## N–Si bond cleavage in adsorbed SiN, leaving N* and Si*, on RuAl(100) with Al termination
rev-vdW-DF2 results
length of the breaking N-Si bond in the transition state: 3.04 Å
transition-state imaginary-mode wavenumber with immobile slab atoms, sign dropped: 73 cm⁻¹
transition-state net Bader charge of the adsorbate: -2.77 e
zero-point energy correction to the forward activation energy: -0.02 eV

## SiCl2N(CH3)2(ads) → N(CH3)2(ads) + SiCl2(ads) on NiSi2(111) with Si termination
rev-vdW-DF2 results
length of the breaking N-Si bond in the transition state: 2.74 Å
transition-state imaginary-mode wavenumber with immobile slab atoms, sign dropped: 70 cm⁻¹
transition-state net Bader charge of the adsorbate: -0.64 e
zero-point energy correction to the forward activation energy: -0.02 eV

## elementary step SiClN(CH3)2* → N(CH3)2* + SiCl* on the Ru/Si-terminated (110) surface of RuSi in the CsCl structure type
rev-vdW-DF2 results
length of the breaking N-Si bond in the transition state: 3.16 Å
transition-state imaginary-mode wavenumber with immobile slab atoms, sign dropped: 45 cm⁻¹
transition-state net Bader charge of the adsorbate: -0.29 e
zero-point energy correction to the forward activation energy: -0.05 eV

## the reaction SiHN(C(CH3)(NCH(CH3)2))(CH(CH3)2)* → iPr-amd* + SiH* on Ni/Si-terminated NiSi(111), iPr-amd: N,N'-diisopropylacetamidinate
rev-vdW-DF2 results
remark: the saddle has no imaginary mode on a rigid slab
length of the breaking N-Si bond in the transition state: 1.96 Å
transition-state net Bader charge of the adsorbate: -0.36 e
zero-point energy correction to the forward activation energy: -0.02 eV

## the reaction SiClN(C(CH3)(NCH(CH3)2))(CH(CH3)2)* → iPr-amd* + SiCl* on Ni-terminated δ-Ni2Si(100) (axes b < a < c), iPr-amd: N,N'-diisopropylacetamidinate
rev-vdW-DF2 results
length of the breaking N-Si bond in the transition state: 2.37 Å
transition-state imaginary-mode wavenumber with immobile slab atoms, sign dropped: 85 cm⁻¹
transition-state net Bader charge of the adsorbate: 0.02 e
zero-point energy correction to the forward activation energy: -0.03 eV

## splitting of adsorbed SiH2N(C(CH3)(NCH3))(CH3) into surface-bound SiH2 and N,N'-dimethylacetamidinate fragments on the CoSi(100) face terminated by both cobalt and silicon, Me-amd: N,N'-dimethylacetamidinate
rev-vdW-DF2 results
length of the breaking N-Si bond in the transition state: 2.44 Å
transition-state imaginary-mode wavenumber with immobile slab atoms, sign dropped: 103 cm⁻¹
transition-state net Bader charge of the adsorbate: -0.36 e
zero-point energy correction to the forward activation energy: -0.03 eV

## the reaction SiBr2N(CH3)2* → N(CH3)2* + SiBr2* on Si-terminated TaSi2(10-12)
rev-vdW-DF2 results
length of the breaking N-Si bond in the transition state: 2.76 Å
transition-state imaginary-mode wavenumber with immobile slab atoms, sign dropped: 135 cm⁻¹
transition-state net Bader charge of the adsorbate: -0.94 e
zero-point energy correction to the forward activation energy: -0.05 eV

## SiF3N(CH3)2(ads) → N(CH3)2(ads) + SiF3(ads) on Mo3Si(110) with Si termination
rev-vdW-DF2 results
remark: DFT didn't follow the whole path
length of the breaking N-Si bond in the transition state: 1.87 Å
transition-state imaginary-mode wavenumber with immobile slab atoms, sign dropped: 70 cm⁻¹
transition-state net Bader charge of the adsorbate: -0.45 e
zero-point energy correction to the forward activation energy: -0.01 eV

## SiBr3N(CH3)2* → N(CH3)2* + SiBr3* on the Si-terminated TiSi(210) surface (b < c < a)
rev-vdW-DF2 results
length of the breaking N-Si bond in the transition state: 2.05 Å
transition-state imaginary-mode wavenumber with immobile slab atoms, sign dropped: 122 cm⁻¹
transition-state net Bader charge of the adsorbate: -0.89 e
zero-point energy correction to the forward activation energy: -0.06 eV

## the reaction SiN(CH3)2* → N(CH3)2* + Si* on Si-terminated IrSi(011) (axes b < a < c)
rev-vdW-DF2 results
length of the breaking N-Si bond in the transition state: 2.52 Å
transition-state imaginary-mode wavenumber with immobile slab atoms, sign dropped: 93 cm⁻¹
transition-state net Bader charge of the adsorbate: 0.07 e
zero-point energy correction to the forward activation energy: -0.03 eV

## dissociation of SiHN(C(CH3)(NCH3))(CH3)* into Me-amd* and SiH* on Si-terminated CoSi2(111), Me-amd: N,N'-dimethylacetamidinate
rev-vdW-DF2 results
length of the breaking N-Si bond in the transition state: 2.60 Å
transition-state imaginary-mode wavenumber with immobile slab atoms, sign dropped: 162 cm⁻¹
transition-state net Bader charge of the adsorbate: -0.46 e
zero-point energy correction to the forward activation energy: -0.05 eV

## elementary step SiN(CH3)2* + H* → HN(CH3)2* + Si* on tetragonal WSi2(112) with Si termination
rev-vdW-DF2 results
remark: the saddle is only one stage's, and another may be higher; DFT didn't follow the whole path
length of the breaking N-Si bond in the transition state: 1.84 Å
N-H bond length in the transition state (forming bond): 1.40 Å
transition-state imaginary-mode wavenumber with immobile slab atoms, sign dropped: 1253 cm⁻¹
transition-state net Bader charge of the adsorbate: 0.06 e
zero-point energy correction to the forward activation energy: -0.05 eV

## reaction SiCl2N(CH3)2* → N(CH3)2* + SiCl2* on Si-terminated PtSi(011) (axes b < a < c)
rev-vdW-DF2 results
length of the breaking N-Si bond in the transition state: 2.66 Å
transition-state imaginary-mode wavenumber with immobile slab atoms, sign dropped: 113 cm⁻¹
transition-state net Bader charge of the adsorbate: -0.31 e
zero-point energy correction to the forward activation energy: -0.06 eV

## SiN(C(CH3)(NCH3))(CH3)_ad → Me-amd_ad + Si_ad at the ruthenium (0001) surface, Me-amd: N,N'-dimethylacetamidinate
rev-vdW-DF2 results
length of the breaking N-Si bond in the transition state: 2.76 Å
transition-state imaginary-mode wavenumber with immobile slab atoms, sign dropped: 89 cm⁻¹
transition-state net Bader charge of the adsorbate: 0.12 e
zero-point energy correction to the forward activation energy: -0.01 eV

## the reaction SiH3N(CH3)2* → N(CH3)2* + SiH3* on W(110)
rev-vdW-DF2 results
remark: it probably has a faster way to split
length of the breaking N-Si bond in the transition state: 2.57 Å
transition-state imaginary-mode wavenumber with immobile slab atoms, sign dropped: 160 cm⁻¹
transition-state net Bader charge of the adsorbate: -0.85 e
zero-point energy correction to the forward activation energy: -0.07 eV

## bond scission in SiClN(CH3)2* giving N(CH3)2* and SiCl* on C49-TiSi2(021) terminated by Si atoms (lattice constants a < c < b)
rev-vdW-DF2 results
length of the breaking N-Si bond in the transition state: 2.42 Å
transition-state imaginary-mode wavenumber with immobile slab atoms, sign dropped: 128 cm⁻¹
transition-state net Bader charge of the adsorbate: -0.84 e
zero-point energy correction to the forward activation energy: -0.05 eV

## surface reaction SiN(CH3)2* + H* → HN(CH3)2* + Si* on the Si-terminated NbSi2(10-12) surface
rev-vdW-DF2 results
remark: the saddle is only one stage's, and another may be higher; DFT didn't follow the whole path
length of the breaking N-Si bond in the transition state: 1.83 Å
N-H bond length in the transition state (forming bond): 1.50 Å
transition-state imaginary-mode wavenumber with immobile slab atoms, sign dropped: 1267 cm⁻¹
transition-state net Bader charge of the adsorbate: -0.18 e
zero-point energy correction to the forward activation energy: -0.05 eV

## elementary step SiH2N(C(CH3)(NCH3))(CH3)* → SiH2* + Me-amd* on the (111) surface of copper, Me-amd: N,N'-dimethylacetamidinate
rev-vdW-DF2 results
length of the breaking N-Si bond in the transition state: 2.75 Å
transition-state imaginary-mode wavenumber with immobile slab atoms, sign dropped: 132 cm⁻¹
transition-state net Bader charge of the adsorbate: -0.30 e
zero-point energy correction to the forward activation energy: -0.06 eV

## the reaction SiHN(CH3)2* → N(CH3)2* + SiH* on Si-terminated MnP-type RhSi(011) (axes b < a < c)
rev-vdW-DF2 results
length of the breaking N-Si bond in the transition state: 2.65 Å
transition-state imaginary-mode wavenumber with immobile slab atoms, sign dropped: 126 cm⁻¹
transition-state net Bader charge of the adsorbate: -0.04 e
zero-point energy correction to the forward activation energy: -0.06 eV

## the reaction SiN* → N* + Si* on Ir(211)
rev-vdW-DF2 results
length of the breaking N-Si bond in the transition state: 2.94 Å
transition-state imaginary-mode wavenumber with immobile slab atoms, sign dropped: 193 cm⁻¹
transition-state net Bader charge of the adsorbate: 0.18 e
zero-point energy correction to the forward activation energy: -0.03 eV

## SiHN(CH3)2* → N(CH3)2* + SiH* on hex. MoSi2(10-11) (Si-term.)
rev-vdW-DF2 results
length of the breaking N-Si bond in the transition state: 2.58 Å
transition-state imaginary-mode wavenumber with immobile slab atoms, sign dropped: 32 cm⁻¹
transition-state net Bader charge of the adsorbate: -0.62 e
zero-point energy correction to the forward activation energy: -0.05 eV